Computed values

Crystal & Case & Method & Remark & Log10 of the uptake rate on Mo(110) over that on aminated cristobalite (250 °C) & Log10 of the uptake rate on Mo(110) over that on aminated cristobalite (400 °C) & Log10 of the uptake rate on Mo(110) over that on aminated cristobalite (550 °C) \\
\hline
bare Mo(110) versus α-cristobalite SiO2(101) with 4.9 NH2 per nm² & initial uptake of MoCl5 after the inhibitor (dimethylamino)trimethylsilane (100 Pa; a layer with a one-molecule gap in each cell wherever it stays), precursor at 10 Pa & transition-state theory on optB88-vdW//r²SCAN+rVV10 (no better than guessing on published processes) & r2SCAN+rVV10 missed its lab check on sticking probabilities; first steps on ideal surfaces, not a film's selectivity; the slab has a lower form; this approach missed its lab check on selectivity; uptake on Mo(110) may be too high & 0.0 & 0.0 & 0.1 \\